At the PBEsol level, ZnCd$_2$MgS$_4$ in P3m1, trigonal shows an enthalpy of formation of -0.8 eV per atom.

At the PBEsol level, W$_3$Nb in P4/mmm, tetragonal (strained +3% in shear between [100] and [001]) shows a D(E) averaged from about 0.2 eV below to about 0.2 eV above E$_F$ of 0.384 states/eV per atom, an average v$_F$ of 7.958 10⁵ m/s, a strain-induced change in total energy of 5.871 meV atom⁻¹ and a shearing stress (τ) of 3.764 GPa.

According to AM05, Sn$_2$Au$_3$Co$_3$ in R$\bar{3}$m, rhombohedral (remark: doubtful: it includes the strain energy of another functional's geometry) has an enthalpy of formation of 0.2 eV per atom.

According to PW91, a two-dimensional (2D) nanosheet of ordered In$_{0.5}$Ga$_{0.5}$S (+1.5% in-plane biaxial strain) (remark: doubtful) has an E$_{vac}$ − E$_{VBM}$ of 6.3 eV.

According to r2SCAN, Ni$_3$CoSi$_8$ in Pmmm, orthorhombic (biaxially strained by +1.5% in the (001) plane, cell otherwise fixed) has a strain-induced change in total energy of 7.088 meV atom⁻¹ and an average in-plane normal stress (+ tensile, − compressive) of 5.870 GPa.

At the PBE+D3(BJ) level, Ga$_3$PAs$_2$ in P3m1, trigonal shows an enthalpy of formation of -0.3 eV per atom.

At the PET-OMat-S (machine-learned potential) level, VLi$_7$O$_6$ in R3, rhombohedral shows a bulk modulus B of 94 GPa.

According to MACE-MPA-0 (machine-learned potential), Ag2CuIn in P4/mmm has a V/N of 17 Å³/atom.